Calculations on the (010) orthorhombic Ti3MoN2 surface (Imm2, no. 44) (6.2 Å thin film) with DFT (r2SCAN) yield a density of states within about 0.2 eV of the Fermi level of 0.823 states/eV per atom.
With r2SCAN+D3(BJ), we obtain for a sheet of AlIn3Se4 (P1) (2 layers) a calculated band gap of 1.86 eV.
Calculations on the (010) monoclinic Cd3HgZnTe5 surface (Cm, no. 8) (6.8 Å thin film) with DFT-PBEsol yield a mean distance to the nearest neighbour of 2.703 Å, a distance between the film's outermost nuclei of 4.990 Å and a shortest distance between two atoms of 2.573 Å.
Calculations on cubic Cd4TeSe3 (P-43m, no. 215) with DFT-PBEsol yield a shear modulus (Hill average) of 14.69 GPa, a Young's modulus (Hill average) of 40.06 GPa, a highest zone-centre vibration of the computed cell of 177.4 cm⁻¹, an energy of mixing from CdTe and CdSe in the F-43m structure of 10.59 meV/atom, a Poisson's ratio (Hill average) of 0.364 and a longitudinal speed of sound in a polycrystal of 3.471 km/s.
Calculations on trigonal GeSiCSn (P3m1, no. 156) with rev-vdW-DF2 yield a calculated band gap of 0.00 eV.
With DFT-PBE, we obtain for the (100) rutile IrO2 surface (9.1 Å thin film) a surface energy of 1.94 J/m2.
Calculations on GaAs with DFT-PBEsol yield a bulk modulus of 66 GPa. As measured, GaAs (F-43m) has a bulk modulus of 76.9 GPa.
Calculations on trigonal In2AsP (P3m1, no. 156) with hybrid DFT (HSE06) yield a calculated band gap of 0.65 eV.
Calculations on Se incorporated on the B sublattice (Se_B) in hexagonal NaPt3B (P6/mmm, no. 191) (with 25% selenium) with DFT (r2SCAN) yield a lattice constant a of 5.645 Å, a lattice constant c of 5.701 Å, a mean distance from the doped site to its 6 nearest neighbours of 2.357 Å and a change in volume per atom of 6.484 %.
Calculations on a neutral vacancy on the Hf sublattice (V_Hf) (next to 3 Ge and 4 Si) in triclinic HfTiSiGe (P1, no. 1) (supercell size: 32 atoms, reference: pure elements) with r2SCAN+SOC (remark: doubtful: it includes the strain energy of another functional's geometry) yield a formation energy of 2.68 eV.
Calculations on the (11-20) rhombohedral ZnGeN2 surface (R3m, no. 160) (4.8 Å thin film) with DFT (LDA) (remark: doubtful: it includes the strain energy of another functional's geometry) yield a surface energy of 1.68 J/m2.
Calculations on the (010) monoclinic Ag4SeTe surface (Pc, no. 7) (8.7 Å thin film) with DFT-PBEsol yield a surface energy of 0.47 J/m2.
With PBE+D3(BJ), we obtain for a 2D sheet of trigonal ReSSe (P-3m1, no. 164) (4-layer stack) a cleavage energy of 0.77 J/m2.
With SevenNet-0 (machine-learned potential), we obtain for TaNb3N4 (C2) a transverse speed of sound in a polycrystal of 3.880 km/s and an elastic Debye temperature of 579.4 K.
With DFT-PBE, we obtain for cubic SrCaHfGeO6 (F-43m, no. 216) a formation energy of -2.74 eV/atom.
With DFT-PBEsol, we obtain for the (100) surface of TaW2Si6 (C2/m) (11.9 Å film) a density of states within about 0.2 eV of the Fermi level of 0.503 states/eV per atom.
Calculations on trigonal Li3Ag5 (P3m1, no. 156) with MACE-MPA-0 (machine-learned potential) yield a bulk modulus of 45 GPa.
With DFT-PBEsol, we obtain for the (110) tetragonal RuNiAl2 surface (P4/mmm, no. 123) (8.4 Å thin film) a work function of 4.87 eV.
With PET-OMat-S (machine-learned potential), we obtain for W2MoSi6 (Fmmm) a volume of 13.6 Å³/atom.
With DFT-PBE, we obtain for Ni incorporated on the Zn sublattice (Ni_Zn) in tetragonal BaCuZnAs2 (I-4m2, no. 119) (with 20% nickel) (remark: doubtful) a lattice constant c of 12.68 Å.
With DFT-PBEsol, we obtain for a neutral O vacancy in Si2COS (Cc) (30-atom cell, from the pure elements) a formation energy of 5.00 eV.
Calculations on tetragonal PtCoCu4Ni2 (P4/mmm, no. 123) with r2SCAN+rVV10 yield a calculated band gap of 0.00 eV.
Calculations on the (10-10) trigonal Ga5AlN6 surface (P31m, no. 157) (14.4 Å thin film) with DFT-PBE yield an electron affinity of 3.96 eV.
Calculations on a substitutional C impurity (C_Si) (site 4 of 4) in triclinic Si (P-1, no. 2) (1/32 substitution) with DFT-PBEsol yield a substitution energy of 1.10 eV.